## 4H-SiC (P63mc), Zr on C's site, 4H polytype, quasi-cubic (k) C site, charge +1, 1 unpaired electron, Zr relaxed off the site, no free-carrier scattering, 1e20 defects/cm³
PBEsol (partly with r2SCAN force constants) + T-matrix and Boltzmann transport results
remark: the same calculation in r2SCAN missed its lab check on dopants that give free carriers; leaves out scattering by the defect's spin or reorientation; from a small supercell, whose images affect the defect strongly
mean phonon-defect scattering rate τ⁻¹ at 2 THz from the mass perturbation V$_M$ alone: 0.81 ns⁻¹
mean phonon-defect scattering rate τ⁻¹ at 3 THz from the mass perturbation V$_M$ alone: 5.9 ns⁻¹
mean phonon-defect scattering rate τ⁻¹ at 4 THz from the mass perturbation V$_M$ alone: 35 ns⁻¹
mean phonon-defect scattering rate τ⁻¹ at 6 THz from the mass perturbation V$_M$ alone: 310 ns⁻¹
mean phonon-defect scattering rate τ⁻¹ at 8 THz from the mass perturbation V$_M$ alone: 78 ns⁻¹
mean phonon-defect scattering rate τ⁻¹ at 12 THz from the mass perturbation V$_M$ alone: 72 ns⁻¹